Simulation summary

When LuAsSe [Pnma] is calculated with r2SCAN+rVV10, the D_calc is 8.70 g/cm^3, the energy relative to competing phases is -24 meV/atom, the cohesion energy is 5.02 eV per atom and the electronic density of states at the Fermi level N(EF) is 0.01 per eV per atom.
When chalcopyrite cadmium tin arsenide is calculated with r2SCAN+rVV10, the D_calc is 5.65 g/cm^3, the energy relative to competing phases is -52 meV/atom, the cohesion energy is 2.91 eV per atom and the electronic density of states at the Fermi level N(EF) is 0.00 per eV per atom. Measurements on it find a density of 5.72 g/cm³ (chalcopyrite).
We ran HSE06 on GeSb2O5 [Cmc21] and found that its computed energy gap is 3.64 eV.
When Ho2HfPt9 [P4/mmm] is calculated with r2SCAN, the ΔHf is -1.15 eV per atom.
We ran r2SCAN on Mg3SeS2 [Cc] and found that its volume is 23.8 A^3/atom.
When the (110) surface of LiSi [I41/a] is calculated with r2SCAN, the E_vac − EF is 3.66 eV.
We ran r2SCAN on mullite-type Bi2Al4O9 and found that its computed energy gap is 3.31 eV.
When Ba24MnSn7O40 [I-4] is calculated with r2SCAN, the D_calc is 5.87 g/cm^3, the energy relative to competing phases is 86 meV/atom and the cohesion energy is 5.18 eV per atom.
When EuGd2BeO5 [Pnma] is calculated with r2SCAN, the average surface energy of the equilibrium crystal shape is 1.01 J/m2, the Wulff area ratio A_{hkl}/A_total for the dominant form is 35 %, the degree of flatness of the equilibrium particle shape is 1.25, the elongation of the equilibrium crystal habit is 1.043, the sphericity of the equilibrium crystal shape is 0.94 and the energy of formation for a particle 5 nanometres in size is -3.220 eV per atom.
When Mo3N2 [R-3m] is calculated with r2SCAN, the B0 is 339 GPa.
When a nickel-for-aluminum substitution in GaAl7N8 [Cm] is calculated with the study of a defect (r2SCAN, against HSE06's band edges), the ΔHf of the defect at EF = E_VBM + Eg/2 in its most favorable growth limit is 3.47 eV.
When the (111) surface plane of Th2CoC [Cmcm] (non-spin-polarized) is calculated with r2SCAN, the specific surface energy is 1.09 J/m2.
We ran r2SCAN+rVV10 on Sc6ReO12 [R-3] and found that its volume is 11.2 A^3/atom.
We ran RPBE on the (110) surface plane of NbNi4As2 [P42/mnm] (slab: large) and found that its RPBE-calculated sulfur adsorption energy ΔE_S* is -2.46 eV.
We ran HSE06 on LaMo2SbO9 [C2/c] and found that its volume is 17.4 A^3/atom.
When HgZn2Se3 [Cc] is calculated with HSE06 with spin-orbit coupling where it matters, averaged at 300 K, over all directions, the direction-averaged hole mass from HSE06 is 0.63 m_e.